MS-B86bl predicts that half-Heusler ErPdBi has a magnetic moment of 0.95 Bohr magnetons per atom.

DFT-PBEsol predicts that rhombohedral Eu2PBr (R-3m) (+2% uniaxial strain along [11-20]) has a magnetic moment of 3.47 Bohr magnetons per atom.